[PBEsol] Ga3Al2N2As3 (R3m): lowest optical phonon at the zone centre (negative if imaginary) = 43.87 cm⁻¹
[HSE06+D3(BJ)] HfSnPtSe6 (R3), +2.4% biaxial strain in the (0001) plane, other dimensions held: lowest optical phonon at the zone centre (negative if imaginary) = 37.90 cm⁻¹
[r2SCAN] In2AlGaAs2Sb2 (Pm), in the unit cell of In2AlGaP2Sb2: lowest optical phonon at the zone centre (negative if imaginary) = 40.04 cm⁻¹
[HSE06] TiNbMoCu (F-43m), +0.5% (001) biaxial strain: lowest optical phonon at the zone centre (negative if imaginary) = 174.0 cm⁻¹
[r2SCAN] SrCaAgAs (F-43m): lowest optical phonon at the zone centre (negative if imaginary) = 76.12 cm⁻¹
[r2SCAN] W2N (P63/mmc), -0.8% biaxial strain in the (0001) plane: lowest optical phonon at the zone centre (negative if imaginary) = 48.05 cm⁻¹
[PBEsol] SnHg2Se2Te (Imm2): lowest optical phonon at the zone centre (negative if imaginary) = 26.34 cm⁻¹
[PET-MAD-S 1.6 (machine-learned potential)] Sc2HfIr2 (P-3m1): lowest optical phonon at the zone centre (negative if imaginary) = 117.2 cm⁻¹
[PBEsol] VFeP (P6_3/mmc): lowest optical phonon at the zone centre (negative if imaginary) = -130.7 cm⁻¹
[HSE06] Y3Pt2Ga (P4/mmm): lowest optical phonon at the zone centre (negative if imaginary) = 45.75 cm⁻¹
[r2SCAN] BaPdCdGa (R3m): lowest optical phonon at the zone centre (negative if imaginary) = 62.35 cm⁻¹
[HISS] AuSn2 (R-3m), +2.25% shear, axes [11-20] and [0001] (remark: doubtful: it relaxed to a cell whose proportions differ from the given one's by over 8%): lowest optical phonon at the zone centre (negative if imaginary) = 95.81 cm⁻¹